First-principles data

Q: What does SevenNet-l3i5 (machine-learned potential) give for rhombohedral LaCuO3 (-3% uniaxial deformation along [0001])?
A: The strain energy per atom is 5.753 meV/atom and the applied uniaxial stress (σ > 0 for tension) is -5.211 GPa.

Q: What does PBEsol give for InAl3P4 (Amm2) (-1% biaxial strain in the (100) plane)?
A: The strain energy per atom is 2.199 meV/atom and the mean in-plane stress (negative in compression) is -1.615 GPa.

Q: What does TM give for cubic ordered Cd0.25Hg0.75S (P-43m) (+1.5% (110) biaxial strain)?
A: The strain energy per atom is 2.074 meV/atom and the mean in-plane stress (negative in compression) is 0.922 GPa.

Q: What does GFN1-xTB (tight binding) give for Sn3GeSi8 (Cm) (-0.75% uniaxial strain along [001])?
A: The strain energy per atom is 0.210 meV/atom and the applied uniaxial stress (σ > 0 for tension) is -0.492 GPa.

Q: What does PET-OMat-S+D3(BJ) (machine-learned potential) give for CsK2RhO2 (I4/mmm) (+3% biaxial strain in the (001) plane)?
A: The strain energy per atom is 6.859 meV/atom and the mean in-plane stress (negative in compression) is 1.502 GPa.

Task: estimate the PET-OMat-S (machine-learned potential) result for Cr3Si-type Nb3Sb (+2% [001] uniaxial strain, lateral dimensions fixed).
Answer: strain energy per atom 4.947 meV/atom and applied uniaxial stress (σ > 0 for tension) 4.131 GPa

Task: estimate the PET-MAD-S 1.6 (machine-learned potential) result for monoclinic MgCu2SiSSe3 (Cm) ((001) plane strained biaxially by +1.6%, remaining dimensions unchanged).
Answer: strain energy per atom 4.681 meV/atom and mean in-plane stress (negative in compression) 2.164 GPa

Task: estimate the CHGNet 0.3.0 (machine-learned potential) result for Pt8SeS7 (P1) (+1.6% uniaxial strain along [010]).
Answer: strain energy per atom 0.602 meV/atom and applied uniaxial stress (σ > 0 for tension) 0.707 GPa

Q: What does PBEsol give for trigonal In3Ga2BSb6 (P3m1) (-2% (11-20) biaxial strain)?
A: The strain energy per atom is 7.756 meV/atom and the mean in-plane stress (negative in compression) is -2.011 GPa.

Task: estimate the r²SCAN+D3(BJ) result for trigonal TiSTe (P3m1) (+3.6% (0001) biaxial strain).
Answer: strain energy per atom 22.46 meV/atom and mean in-plane stress (negative in compression) 4.183 GPa

Task: estimate the PBEsol result for Ca2Ni6SnC (R-3m) (-2.4% biaxial strain in the (0001) plane).
Answer: strain energy per atom 9.985 meV/atom and mean in-plane stress (negative in compression) -4.725 GPa

Q: What does PET-OMat-S (machine-learned potential) give for orthorhombic Al4GaNP4 (Imm2) (+1% uniaxial deformation along [001])?
A: The strain energy per atom is 0.521 meV/atom and the applied uniaxial stress (σ > 0 for tension) is 0.895 GPa.